We ran r2SCANh on Se substituting for Br in Tl2PdCl3Br (space group Amm2) (1 in 4) (remark: doubtful) and found that its calculated maximum gap around the Fermi energy is 0.910 eV. When a neutral interstitial hydrogen atom in BeCd4SSe4 (space group R3m, no. 160) (40-atom cell) is calculated with HSE06 hybrid DFT, the calculated maximum gap around the Fermi energy is 1.592 eV and the calculated HOMO-LUMO energy gap ΔEHL is 0.000 eV. We ran HSEsol on KScRu2O6(100) surface (space group Imm2, no. 44) (5.6 Å film) (remark: doubtful: this k-mesh is coarse for a metal) and found that its VBM depth below vacuum is 4.71 eV. We ran DFT-LDA on a neutral As vacancy (site 2 of 2) in Al3As2Sb (space group P63mc) (48-atom cell) and found that its calculated HOMO-LUMO energy gap ΔEHL is 0.000 eV. We ran r2SCAN+rVV10 on the (11-20) surface of RuCo2Ag (space group P3m1) (6.6 Å film) and found that its net spin moment is 1.23 Bohr magnetons per atom. We ran MACE-MPA-0+D3(BJ) (machine-learned potential) on Cd substituting for Ag (site 1 of 2) in Ag2HgGeTe4 (space group I-4) (1 in 8) and found that its substitutional energy is -0.47 eV. We ran BEEF-vdW on tantalum substituting for tin in CaLa2SnO6 (space group R-3, no. 148) (1 in 4) and found that its calculated maximum gap around the Fermi energy is 3.437 eV and its calculated HOMO-LUMO energy gap ΔEHL is 0.481 eV. When TiVNi2Si2Ge2 (space group Fmmm, no. 69) is calculated with AM05, the average DOS within approximately ±0.4 eV of the Fermi level is 0.635 states/eV per atom.